DFT results

1. delafossite copper indium oxide, temperature: 300, grain: 50: Boltzmann equation in the hybrid HSE06 average lattice thermal conductivity at 300 K from the Boltzmann transport equation (HSE06) 31.99 W/m-K, smallest principal value of the HSE06 BTE lattice thermal conductivity tensor at 300 K 26.95 W/m-K, κL,max/κL,min at 300 K (HSE06, BTE) 1.56, avg. phonon linewidth/frequency (300 K, BTE, HSE06) 1.10 %, HSE06 BTE fraction of phonon thermal conductivity arising from intermode tunneling at 300 K 0.00 %, HSE06 mean lattice thermal conductivity κ_lat at 300 K including boundary scattering in 50 nm grains 10.3 W/m-K
2. tetragonal MgBeTe2 (I-42d), temperature: 300: r2SCAN+rVV10 r2SCAN Boltzmann-transport lattice thermal conductivity κl along the best-conducting direction at 300 K 15.99 W/m-K, lattice contribution to the thermal conductivity at 300 K (directional average, single isotope per element, r2SCAN + BTE) 17.49 W/m-K, relative weight of four-phonon processes in the scattering of heat-conducting phonons at 300 K (r2SCAN Boltzmann transport) 13.7 %, phonon MFP at 50% of cumulative κL at 300 K from the Boltzmann transport equation with r2SCAN 92.1 nm, lattice contribution to the thermal conductivity along a at 300 K (Boltzmann transport, r2SCAN functional) 15.99 W/m-K, κ_lat,b (300 K, BTE, r2SCAN) 15.99 W/m-K
3. Cu2Pd3O5 (P42/m): r2SCAN+U heat of formation -0.74 eV/atom
4. rhombohedral Y2Th2N3 (R-3m): r²SCAN (remark: the magnetic order is undecided) maximum atomic magnetic moment μ_max 0.10 μB, magnetisation μ0M 0.08 T, abs(P(EF)) 49 %
5. tetragonal Sr6PbFe4O10Br4Cl2(001) surface (P-4m2): r²SCAN surface energy σ 0.05 J m-2
6. monoclinic lithium metavanadate (LiVO3) (P21/c): r²SCAN shear modulus μ 19 GPa, Young's modulus 48 GPa
7. GaS (Pnma): r²SCAN density ρ 3.73 g cm⁻³, E_compound − E_competing phases 28 meV/atom, cohesion energy 3.65 eV/atom [experiment: GaS (P63/mmc): density = 3.86 g/cm³ (298 K)]
8. tetragonal Be2GeCN4 (I-4): r²SCAN net spin moment 0.00 μ_B/atom
9. cubic germanium monophosphide (GeP) (Fm-3m): r²SCAN shear modulus μ 70 GPa, Young's modulus 171 GPa
10. orthorhombic bismuth nickel oxide (BiNiO3) (Pnma): r2SCAN+U bulk elastic modulus 138 GPa
11. SrCeCu2O4 (P2/m): r2SCAN+U density ρ 5.08 g cm⁻³, E_compound − E_competing phases 34 meV/atom
12. Li2NiSnO4 (P4122): r2SCAN+U atomic volume 9.8 Å3/atom
13. monoclinic CuGaGe2P4 (Pc): Boltzmann equation in r2SCAN+rVV10 off-diagonal share of the lattice thermal conductivity at 300 K from r2SCAN Boltzmann transport 0.36 %, κL,max/κL,min at 300 K (r2SCAN, BTE) 1.08, smallest principal value of the lattice thermal conductivity tensor at 300 K from the Boltzmann transport equation with r²SCAN 46.84 W/m-K, r2SCAN BTE mode-averaged phonon linewidth normalized by frequency at 300 K 0.56 %, r²SCAN+rVV10 κl,avg at T = 300 K 48.8 W/m-K
14. ZnSn3O4 (Fm-3m), (331) surface: r²SCAN (remark: perhaps lowered by a distortion) surface energy σ 0.38 J m-2
15. trigonal Na2Ni2Co3AlO12 (P31m): r²SCAN calculated VBM–CBM gap 0.07 eV
16. cubic Sc3Zn3O(311) surface (Fd-3m): r²SCAN surface energy σ 1.62 J m-2